Compound  Space group  Case  Method  Remark  Result
Ga2Se2S3  C2/m  -  r²SCAN+D3(BJ)  -  mean electron mass 0.26 m_e
Ga2In3P2Sb3  R3m  -  DFT-LDA  -  elastic constant C44 25.78 GPa; Poisson's ratio (Hill average) 0.292; Vickers hardness (empirical estimate) 4.087 GPa; longitudinal speed of sound in a polycrystal 4.120 km/s; transverse speed of sound in a polycrystal 2.232 km/s; elastic Debye temperature 244.7 K
GaIn5As2Sb4  C2  ε_biax = +4.5% in the (001) plane  PET-OMAD-S (machine-learned potential)  without LO-TO splitting  top optical phonon 201 cm-1
BaLaPt4  F-43m  -  GGA-PBEsol  -  bulk modulus 145 GPa
LiCa2AsO  P4/mmm  -  r²SCAN+D3(BJ)  -  calculated band gap 0.78 eV
Si4GeC3  Cm  -  r²SCAN  -  volume 12.9 Å³/atom
Sr2Ba2SSe3  Pmmm  -  r²SCAN  -  mean distance from Sr to its 6 nearest neighbours 3.210 Å
Ir2Si3  P-3m1  -  PET-OMat-S (machine-learned potential)  -  bulk modulus 185 GPa
AtCl3  Cmc2_1  -  r²SCAN+D3(BJ)  -  lowest optical phonon at the zone centre (negative if imaginary) 27.59 cm⁻¹
ZnZrPbO5  P-1  -  BLYP  doubtful: it includes the strain energy of another functional's geometry  energy of formation -1.95 eV/atom
platinum silver phosphide Pt5AgP  P4/mmm  -  GGA-PBEsol  -  resistivity from phonons at 300 K (in the basal plane) 15.88 μΩ cm; resistivity from phonons at 300 K (along c) 19.65 μΩ cm; electron-phonon coupling constant λ 0.443; electrons' mean free path at 300 K 6.366 nm
AuTi4AsN2  P-6m2  -  DFT-LDA  -  energy of formation -1.47 eV/atom